First-principles data

TM gives a Ni-on-Co substitution in CoHfSi (#129) (1 in 8) (remark: doubtful: it includes the strain energy of another functional's geometry) a substitution energy of 0.02 eV.
MACE-MPA-0 (machine-learned potential) gives a N-on-As substitution (next to 2 B) in GaIn$_2$BAs$_4$ (#25) (1 in 16) a substitution energy of 0.19 eV.